Calculated properties

According to PBEsol, SrW₂O₆ (#12) (-1.5% biaxial strain in the (001) plane, other dimensions held) (remark: doubtful: two programs disagree under PBEsol) has a strain energy per atom of 6.873 meV/atom.
At the MACE-MPA-0 (machine-learned potential) level, tin disulfide (#227) (+5.4% shear strain between [001] and [110]) shows a strain energy per atom of 7.385 meV/atom and a shear stress τ of 1.843 GPa.
According to PET-MAD-S 1.6 (machine-learned potential), TaVMoRu (#99) (+1% biaxial strain in the (100) plane) has a strain energy per atom of 4.021 meV/atom and a ⟨σ∥⟩ (tension positive) of 4.144 GPa.
According to WC, wurtzite beryllium oxide (#186) (-1.5% uniaxial strain along [0001]) has a strain energy per atom of 2.298 meV/atom and a σ (uniaxial, tension positive) of -6.688 GPa.